Simulation summary

Crystal	Space group	Case	Functional	Remark	Result
Cu(111) (clean surface)	-	C atom (in C3H9GeO3; bonded to 3 H and O; one of 3 alike) of reacted Ge(OMe)4 (split into C3H9GeO3 (on Cu) and CH3O (on Cu)), at a coverage of 1.14/nm²	r²SCAN+rVV10	other products may be lower	shortest C-H bond distance 1.09 Å; distance from C to its farthest bonded H neighbor 1.10 Å; bond distance R(C–O) 1.42 Å; height along the surface normal, measured from the adsorbate-free slab's topmost heavy atom 4.1 Å
gaseous SnH3I	-	name: trihydridoiodotin	PBE0-D3(BJ)//ωB97X-D3(BJ)	not checked against measurements	IE_v 9.43 eV; ionization energy (adiabatic) 9.13 eV; EA_adiab 0.97 eV
bare C54-TiSi2(001)	-	MoO2Cl2 adsorbed on a full inhibitor layer of 3-hexyne (bound by hexyne → C6H9* + H*; 2.6 per nm²), 1.57 nm² cell	r²SCAN+rVV10	not checked against measurements; the slab has a lower form	energy of molecular adsorption, with negative values meaning bound -3.19 eV
Mn at the coincidence interface of Cu(111) with Ta-terminated trigonal Ta2N(0001)	-	one solute atom per 0.72 nm², matched at 13:9 surface cells, rotated by 13.9°, Ta2N strained by -1.2% and -1.2%	DFT-r2SCAN	not checked against measurements; an idealized interface, with no sites tried inside the Ta2N	min E_seg vs. substitutional solute in bulk Cu (E_seg < 0: segregation favored) -0.09 eV
gaseous tert-butylhydrazine (tBuNHNH2)	-	N atom (bonded to H, N and C), free molecule	r²SCAN on r²SCAN+rVV10 geometries	-	Bader atomic charge q(N) in the electronic ground state -0.77 e; Q_Bader of N (final state, incl. core-hole charge) -0.86 e
hydroxylated wurtzite ZnO(0001), with 5.6 bridging OH per nm²	-	reaction OH* + EtSH → SEt* + H2O (surface group's replacement), 1.08 nm² cell	r²SCAN+rVV10	not checked against measurements; a higher saddle may lie on the way; the polar slab has an unscreened field; the product isn't quite the equation's; the saddle covers only a later part of the step	energy barrier measured from the start of the path 0.10 eV; relative energy of the transition state (zero = separated reactants) -1.76 eV; reverse barrier from the adsorbed products 0.01 eV; E_a,overall incl. desorption (largest energy increase from any state to a later one) 1.17 eV
gadolinium-doped wurtzite Al₀.₇₅Sc₀.₂₅N (16.7% of cation sites)	-	zero external stress, random alloy modelled by one Al₂₈Sc₁₂Gd₈N₄₈ SQS, no domain walls	r²SCAN+rVV10	-	clamped-ion piezoelectric stress constant e33 -0.55 C/m²; ionic contribution to the piezoelectric coefficient e33 2.89 C/m²; elastic stiffness coefficient C33, clamped-ion contribution 341 GPa
hydroxylated anatase-phase TiO₂ (001), terminal OH site density 4.7 per nm²	-	reaction O-H* + MoO2Cl2 → O-MoO2Cl* + HCl (first ligand exchange), periodic surface cell, 1.28 nm²	transition-state theory on r²SCAN+rVV10	this method missed its lab check on barriers; a more strongly bound state lies off this path; the products lie above the transition state	log10(k/s⁻¹) from the adsorbed state at 100 °C 5.5; log10(k/s⁻¹) from the adsorbed state at 200 °C 6.9; log10(k/s⁻¹) from the adsorbed state at 300 °C 7.9; log10(k/s⁻¹) from the adsorbed state at 400 °C 8.5
initially clean m-ZrO₂(1̄11) after O → 2 Br exchange at 5.3 O sites per nm²	-	removal of one surface atom as ZrBr4(g), 1.33 nm^2 surface supercell	r²SCAN+rVV10	not checked against measurements; a rebuilt layer, which a real surface needn't reach; an upper bound	energy required for removal at the least strongly held site found, any ligands being taken from the surface 3.34 eV
bare Mo(110)	-	reaction MoCl5 → MoCl4* + Cl* at a full inhibitor layer of butanal (bound by butanal → C4H7O* + ½ H2; 5.9 per nm²), less one molecule per cell,, 1.54 nm² cell	r²SCAN+rVV10	not checked against measurements; other bonds change too; the inhibitors move aside, over an unknown barrier	E(adsorbed products) − E(separated reactants) -2.86 eV
4H-SiC(0001), with one OH on each top Si atom	-	reaction O-H* + HfCl4 → O-HfCl3* + HCl (first ligand exchange), 0.98 nm² cell	transition-state theory on ωB97M-V//r²SCAN+rVV10	r2SCAN+rVV10 missed its lab check on barriers; on the hexagonally stacked one of this polytype's two terraces	log10(k/s⁻¹) from the adsorbed state at 100 °C 8.1; log10(k/s⁻¹) from the adsorbed state at 200 °C 9.0; log10(k/s⁻¹) from the adsorbed state at 300 °C 9.6; log10(k/s⁻¹) from the adsorbed state at 400 °C 10.1
bixbyite In₂O₃	No. 206	vacancy on the O sublattice paired with C replacing O, charge 0, C1 symmetry, local vibrational mode: the only one found about its light atoms	DFT-r2SCAN	its lab check passed, but had no case like this; the defect has a further local mode, which wasn't calculated	harmonic vibrational wavenumber 742 1/cm; harmonic frequency with ¹³C substituted for ¹²C at the defect C atom 715 1/cm
isolated neutral Ca–V atom pair	-	lowest state found, classical two-body scattering using the repulsive portion of V(R), COM collision energy	scalar-relativistic r²SCAN	not checked against measurements	cross section for momentum transfer at an energy of 100 eV 3.24 Å²; cross section for momentum transfer at an energy of 300 eV 1.88 Å²; cross section for momentum transfer at an energy of 1000 eV 0.965 Å²; cross section for momentum transfer at an energy of 3000 eV 0.450 Å²
SiO₂ (amorphous, dried, strained and exposed Si, free OH: 1.4/nm²)	-	O atom (in C5H9O2; bonded to C, and to Si of the surface) of reacted tBuCOOH (split into C5H9O2 (on Si) and H (on O)), at a coverage of 0.69/nm²	HSE06 ΔSCF on r²SCAN+rVV10 geometries	its lab check passed, but had no case like this; one small patch, and a learned potential made the glass; the surface is metastable, as it has a lower form; other products may be lower	O 1s XPS peak position on a binding-energy scale zeroed at the adsorbate-free surface's vacuum level and calibrated with one measured line 539.04 eV; XPS chemical shift of O 1s from the substrate component 0.88 eV
Zn solute at the Cu(111)∥bcc-Ta(110) CSL interface	-	Γ = 1/0.78 atoms/nm², 14:10 interface supercell, twisted by 10.2°, Ta lattice strained 3.1% and -2.7%	DFT-r2SCAN	this method missed its lab check; an idealized interface, with no sites tried inside the Ta; the conductor would break within itself first	solute-induced change in the work of separation per solute atom in the Rice-Wang model, solute on the Ta side after fracture (negative = embrittling) 0.10 eV; W_sep(segregated) − W_sep(clean), solute on the Ta free surface 0.02 J m⁻²
PdBi	No. 194	crystal structure from r2SCAN	HSE06 + Boltzmann transport with a constant relaxation time	the same calculation in r2SCAN missed its lab check on Hall coefficients for a constant mean free path	low-field Hall coefficient R_0 for H ∥ a at T = 295 K -0.879 ×10⁻¹⁰ m³/C; ordinary weak-field Hall coefficient at 295 K with the field along the c axis (negative for electron-like carriers) -1.49 ×10⁻¹⁰ m³/C; ordinary R_H at 295 K (low-field limit, directional average, negative if electron-like) -1.08 ×10⁻¹⁰ m³/C
a-InGaZnO₄	-	Zn atom (bonded to 3 O; to 5 O without the defect; 2.45 Å from the defect) at an O vacancy (charge +2; the missing O was bonded to 1 In and 3 Zn; nearest metals Zn at 2.2 Å, In at 2.2 Å, Zn at 2.4 Å, Zn at 2.5 Å and Zn at 3.3 Å)	DFT-r2SCAN	such values missed their lab check; a learned potential made the glass	QCC C_Q for Zn-67 51.9 MHz; η_Q 0.42
3-layer stack of InSe in AbbA CaaC AbbA stacking	-	site order: bottom to top, uppercase = anion	rev-vdW-DF2 with spin-orbit coupling	not checked against measurements	VBM relative to the vacuum level above (at 0.15 of the way from Γ to K) -5.675 eV; fraction of the VBM probability density in layer 1 from the bottom 26 %; fraction of the VBM probability density in layer 2 from the bottom 47 %; fraction of the VBM probability density in layer 3 from the bottom 26 %; CBM energy at the Γ point referenced to the top-surface vacuum level -4.970 eV; projected weight of the lowest-energy conduction band state on layer 1 from the bottom 33 %
SiHN(C(CH3)(NCH3))(CH3) adsorbed on Si-terminated IrSi(011) (axes b < a < c)	-	-	RPBE//rev-vdW-DF2	the same calculation in rev-vdW-DF2 missed its lab check	formation energy referenced to gas-phase CH₄, NH₃, SiH₄ and H₂ 3.37 eV
monoclinic (P21/c) Hf0.5Zr0.5O2 with N on 3.12% of the anion sites and compensating vacancies on 1.56% of the O sites	-	clamped to the polar phase's (001) plane at +2% biaxial strain, in its own lowest orientation, one quasi-random Hf16Zr16O61N2 cell	r²SCAN+rVV10	not checked against measurements	min(a_pc, b_pc, c_pc) 5.141 Å; intermediate pseudocubic lattice parameter 5.142 Å; longest cell edge in the pseudocubic setting 5.352 Å
P42/mnm SnO₂ with [Se_O] = 1.1×10²¹ cm⁻³ (2.08% of O sites)	-	periodic array of neutral dopants, at the undoped r2SCAN lattice, site symmetry m, no spin-orbit coupling	TASK on r²SCAN geometries	not checked against measurements; another form is close in energy, and other methods may prefer it	calculated mean energy of the second-lowest impurity band in the gap (above the valence band edge) 0.71 eV; calculated bottom of the second-lowest impurity band in the gap (above the valence band edge) 0.69 eV; calculated top of the second-lowest impurity band in the gap (above the valence band edge) 0.74 eV; filling of the second-lowest impurity band in the gap 100 %; share on Se of the second-lowest impurity band in the gap 45 %; share on Se's neighbors of the second-lowest impurity band in the gap 5 %
clean InP(001) with the (2×4) mixed-dimer reconstruction	-	reaction In(CH3)3(g) → In(CH3)2* + CH3* (dissociative adsorption; In(CH3)2 goes to the P atom and CH3 to the In atom) at the two atoms of one dimer (bare In and bare P), periodic surface cell, 2.77 nm²	transition-state theory on RPBE//r²SCAN+rVV10	r2SCAN+rVV10 missed its lab check on barriers	lg(r/s⁻¹) per free surface site, gas → TS, 1 Torr, 400 °C -1.1; lg(r/s⁻¹) per free surface site, gas → TS, 1 Torr, 550 °C -0.8; lg(r/s⁻¹) per free surface site, gas → TS, 1 Torr, 700 °C -0.6
isolated neutral Fe–Ba atom pair	-	head-on impact, CM-frame energies, lowest electronic state obtained	scalar-relativistic MP2	not checked against measurements; less sure, as one determinant describes the pair poorly	turning-point distance for a collision energy of 1 eV 2.108 Å
otherwise H-covered Ge(110)	-	band of the Ge-H stretch of GeH bonded to three Ge (3 modes per cell) at the reacting site after the step Si2H6(g) → Si2H5* + H* (at two bonded surface atoms (bare Ge and bare Ge)), 1.4 nm² cell	r²SCAN+rVV10	the product may have lower forms	lower end of the band's harmonic frequency range 2040 1/cm; harmonic vibrational frequency of the band's highest mode 2067 1/cm
CsCl-type CaHg	No. 221	-	RPBE + Boltzmann transport with electron-phonon scattering	the same calculation in r2SCAN missed its lab check on Hall coefficients for a constant mean free path	ordinary Hall effect (OHE) coefficient at 295 K (weak field, negative for electrons) 0.207 ×10⁻¹⁰ m³/C; 295 K carrier Hall mobility (phonon scattering only) 1.7 cm²/Vs
hydroxylated monoclinic HfO₂(1̄11) surface (2.3 terminal OH/nm², 2.3 bridging OH/nm²)	-	surface O atom (bonded to 2 Hf; accepting an H bond from N; 0.7 Å below the adsorbate-free surface's top heavy atom) beside reacted Sn(NMe2)4 (turned into C8H25N4Sn (with H from the slab, on Hf and O)), at a coverage of 0.76/nm²	r²SCAN ΔSCF on r²SCAN+rVV10 geometries	its lab check passed, but had no case like this; other products may be lower	O 1s XPS peak position on a binding-energy scale zeroed at the adsorbate-free surface's vacuum level and calibrated with one measured line 534.34 eV; XPS chemical shift of O 1s from the substrate component -0.87 eV; O 1s core-level shift excluding final-state screening, relative to the same line of the substrate -0.86 eV; final-state (screening) contribution to the O 1s binding energy shift from the substrate line -0.01 eV
bcc Mo(110) / 3 atomic planes of Ta-terminated rock-salt TaN(111) / bcc W(110) junction	-	bottom-up layer order, 6:5:6 surface meshes in the common cell, largest strain 1.1%, in-plane misorientation of close-packed rows 19° between layers 1 and 2 and 19° between layers 2 and 3	DFT-r2SCAN	this method missed its lab check; an idealized interface	ideal work of adhesion between the TaN layer and the molybdenum below it 5.19 J m⁻²; W_adh (TaN/upper W) 5.54 J m⁻²
gaseous IrOCl2⁺	-	singlet, cation of: dichlorooxoiridium	PBE0-D3(BJ)//ωB97X-D3(BJ)	-	singlet–triplet splitting ΔE_ST (triplet minus singlet, no ZPE) 0.13 eV
cubic rocksalt (B1) GaN with zinc and niobium substituting 16.7% and 8.33% of the cations, respectively	-	unstressed, disorder represented by a single Ga₃₆Zn₈Nb₄N₄₈ quasirandom cell	DFT (LDA)	not checked against measurements	a lattice parameter 4.229 Å
Si0.5Ge0.5(100)-(2×1), with one H on each dimer atom	-	reacted AlMe3 (split into C2H6Al (on Ge) and CH3 (on Si)), coverage 0.82 per nm²	r²SCAN on r²SCAN+rVV10 geometries	one random arrangement of the alloy; other products may be lower	ΔE_vac relative to the adsorbate-free surface -0.17 eV
amorphous Si3N4 with 4.3 NH2 and 4.3 NH per nm²	-	reaction [C11H19O2]* + MoCl5 → Cl* + [C11H19O2]MoCl4 at a full inhibitor layer of 2,2,6,6-tetramethyl-3,5-heptanedione (enol) (bound by Hthd + NH2* → C11H19O2* + NH3; 1.7 per nm²), less one molecule per cell,, 1.16 nm² cell	rev-vdW-DF2//r²SCAN+rVV10	not checked against measurements; its edge-sharing tetrahedra may be unusually reactive; one patch of a glass that a learned potential made; the reference layer relaxed to a lower form; the slab has a lower form	overall reaction energy, separated reactants to separated products -0.79 eV
SnO₂ (space group P42/mnm) with 2.08% of the Sn atoms replaced by Mo (5.7×10²⁰ cm⁻³)	-	periodic array of neutral dopants, at the undoped r2SCAN lattice, site symmetry mmm	DFT-r2SCAN	not checked against measurements	average bond length around Mo 2.030 Å; shortest Mo nearest-neighbor distance 2.005 Å; longest bond distance from Mo to its first coordination shell 2.043 Å; distance of Mo from the ideal lattice position 0.00 Å; net magnetisation per impurity atom 1.92 Bohr magnetons; average nearest-neighbor distance of the replaced atom in the undoped crystal 2.064 Å